First-principles data

| Compound | Space group | Functional | Result |
|---|---|---|---|
| intermetallic Ba<sub>5</sub>In | P4/mmm, #123 | MACE-MPA-0 (machine-learned potential) | single-crystal elastic constant C44 7.76 GPa; Voigt-Reuss-Hill Poisson ratio ν<sub>VRH</sub> 0.276; longitudinal sound velocity v<sub>l</sub> (polycrystalline) 2.342 km s⁻¹; isotropic aggregate V<sub>S</sub> 1.303 km s⁻¹; Debye temperature derived from elastic moduli 113.8 K |
| Cd<sub>4</sub>HgSeTe<sub>4</sub> | I-4, #82 | Stillinger-Weber (force field) | single-crystal elastic constant C44 24.10 GPa; Voigt-Reuss-Hill Poisson ratio ν<sub>VRH</sub> 0.301; longitudinal sound velocity v<sub>l</sub> (polycrystalline) 3.370 km s⁻¹; isotropic aggregate V<sub>S</sub> 1.797 km s⁻¹; Debye temperature derived from elastic moduli 187.1 K |
| strontium indium tin oxide (SrIn<sub>2</sub>SnO<sub>6</sub>) | R3, #146 | GGA-PBEsol | single-crystal elastic constant C44 50.95 GPa; Voigt-Reuss-Hill Poisson ratio ν<sub>VRH</sub> 0.331; longitudinal sound velocity v<sub>l</sub> (polycrystalline) 5.701 km s⁻¹; isotropic aggregate V<sub>S</sub> 2.865 km s⁻¹; Debye temperature derived from elastic moduli 401.2 K |
| BeZnGe<sub>2</sub>As<sub>4</sub> | I-4, #82 | PET-OMat-S (machine-learned potential) | single-crystal elastic constant C44 52.86 GPa; Voigt-Reuss-Hill Poisson ratio ν<sub>VRH</sub> 0.224; longitudinal sound velocity v<sub>l</sub> (polycrystalline) 4.915 km s⁻¹; isotropic aggregate V<sub>S</sub> 2.931 km s⁻¹; Debye temperature derived from elastic moduli 345.3 K |
| Ga<sub>4</sub>Al<sub>2</sub>Sb<sub>3</sub>P<sub>3</sub> | P3m1, #156 | PET-OMAD-S (machine-learned potential) | single-crystal elastic constant C44 26.56 GPa; Voigt-Reuss-Hill Poisson ratio ν<sub>VRH</sub> 0.287; Vickers hardness (empirical model) 4.502 GPa; longitudinal sound velocity v<sub>l</sub> (polycrystalline) 4.710 km s⁻¹; isotropic aggregate V<sub>S</sub> 2.572 km s⁻¹; Debye temperature derived from elastic moduli 294.9 K |
| Cd<sub>3</sub>Hg<sub>2</sub>STe<sub>4</sub> | R3m, #160 | PET-OMAD-S (machine-learned potential) | single-crystal elastic constant C44 10.94 GPa; Voigt-Reuss-Hill Poisson ratio ν<sub>VRH</sub> 0.363; longitudinal sound velocity v<sub>l</sub> (polycrystalline) 2.997 km s⁻¹; isotropic aggregate V<sub>S</sub> 1.390 km s⁻¹; Debye temperature derived from elastic moduli 146.2 K |
| In<sub>4</sub>AlAsSb<sub>4</sub> | R3m, #160 | PET-MAD-S 1.6 (machine-learned potential) | single-crystal elastic constant C44 21.14 GPa; Voigt-Reuss-Hill Poisson ratio ν<sub>VRH</sub> 0.290; Vickers hardness (empirical model) 3.453 GPa; longitudinal sound velocity v<sub>l</sub> (polycrystalline) 3.794 km s⁻¹; isotropic aggregate V<sub>S</sub> 2.064 km s⁻¹; Debye temperature derived from elastic moduli 215.0 K |
| Zr<sub>4</sub>SiC<sub>2</sub>Sb | P-6m2, #187 | MACE-MPA-0 (machine-learned potential) | single-crystal elastic constant C44 96.99 GPa; Voigt-Reuss-Hill Poisson ratio ν<sub>VRH</sub> 0.273; longitudinal sound velocity v<sub>l</sub> (polycrystalline) 6.307 km s⁻¹; isotropic aggregate V<sub>S</sub> 3.525 km s⁻¹; Debye temperature derived from elastic moduli 454.0 K |
| potassium indium sulfide (KInS<sub>2</sub>) | I-4m2, #119 | PET-OMat-S+D3(BJ) (machine-learned potential) | single-crystal elastic constant C44 13.45 GPa; Voigt-Reuss-Hill Poisson ratio ν<sub>VRH</sub> 0.304; longitudinal sound velocity v<sub>l</sub> (polycrystalline) 3.975 km s⁻¹; isotropic aggregate V<sub>S</sub> 2.110 km s⁻¹; Debye temperature derived from elastic moduli 238.0 K |
| rubidium tin indium chloride (RbSnInCl<sub>6</sub>) | P312, #149 | r²SCAN | single-crystal elastic constant C44 6.60 GPa; Voigt-Reuss-Hill Poisson ratio ν<sub>VRH</sub> 0.411; longitudinal sound velocity v<sub>l</sub> (polycrystalline) 2.453 km s⁻¹; isotropic aggregate V<sub>S</sub> 0.952 km s⁻¹; Debye temperature derived from elastic moduli 99.24 K |
| BaSrAg2As2 | P-3m1 | PET-OMAD-S (machine-learned potential) | single-crystal elastic constant C44 28.78 GPa; Voigt-Reuss-Hill Poisson ratio ν<sub>VRH</sub> 0.245; longitudinal sound velocity v<sub>l</sub> (polycrystalline) 3.805 km s⁻¹; isotropic aggregate V<sub>S</sub> 2.211 km s⁻¹; Debye temperature derived from elastic moduli 248.3 K |
| intermetallic Zr<sub>4</sub>TiGa | P4/mmm, #123 | PET-OMat-S (machine-learned potential) | single-crystal elastic constant C44 44.86 GPa; Voigt-Reuss-Hill Poisson ratio ν<sub>VRH</sub> 0.371; longitudinal sound velocity v<sub>l</sub> (polycrystalline) 4.437 km s⁻¹; isotropic aggregate V<sub>S</sub> 2.007 km s⁻¹; Debye temperature derived from elastic moduli 244.6 K |
| ordered Cd<sub>0.2</sub>Zn<sub>0.8</sub>O | R3m, #160 | GGA-PBEsol | single-crystal elastic constant C44 23.76 GPa; Voigt-Reuss-Hill Poisson ratio ν<sub>VRH</sub> 0.388; longitudinal sound velocity v<sub>l</sub> (polycrystalline) 5.402 km s⁻¹; isotropic aggregate V<sub>S</sub> 2.308 km s⁻¹; Debye temperature derived from elastic moduli 334.4 K |
| intermetallic ScAgCuIn | F-43m, #216 | HSE | single-crystal elastic constant C44 66.50 GPa; Voigt-Reuss-Hill Poisson ratio ν<sub>VRH</sub> 0.326 |
| intermetallic LiLuPdSn | F-43m, #216 | LDA | single-crystal elastic constant C44 82.47 GPa; Voigt-Reuss-Hill Poisson ratio ν<sub>VRH</sub> 0.268; longitudinal sound velocity v<sub>l</sub> (polycrystalline) 4.322 km s⁻¹; isotropic aggregate V<sub>S</sub> 2.432 km s⁻¹; Debye temperature derived from elastic moduli 312.6 K |
| CdHg2ZnTe4 | P-4m2 | LDA | single-crystal elastic constant C44 22.95 GPa; Voigt-Reuss-Hill Poisson ratio ν<sub>VRH</sub> 0.345; longitudinal sound velocity v<sub>l</sub> (polycrystalline) 3.145 km s⁻¹; isotropic aggregate V<sub>S</sub> 1.530 km s⁻¹; Debye temperature derived from elastic moduli 161.0 K |